DFT results

Compound  Case  Functional  Remark  Result
isolated neutral Na–Ge diatomic system  lowest-lying state found, taken as positive with the positive pole at Ge  scalar-relativistic r2SCAN  -  dipole at 0.45 Å internuclear separation -0.28 D; dipole at 0.5 Å internuclear separation 0.41 D; dipole at 0.6 Å internuclear separation -0.83 D; dipole at 0.7 Å internuclear separation -3.70 D; dipole at 0.8 Å internuclear separation -3.94 D; dipole at 0.9 Å internuclear separation -4.11 D
SiH3OC(CH3)(CHC(CH3)(O))/Ni(111)  -  detailed balance with unit sticking on rev-vdW-DF2  this method missed its lab check on binding energies; a lower, chelated state may have been missed; some starts fell apart, so it may be short-lived  base-10 logarithm of the desorption rate constant in s⁻¹ at 200 °C 9.2; base-10 logarithm of the desorption rate constant in s⁻¹ at 300 °C 10.6; base-10 logarithm of the desorption rate constant in s⁻¹ at 400 °C 11.5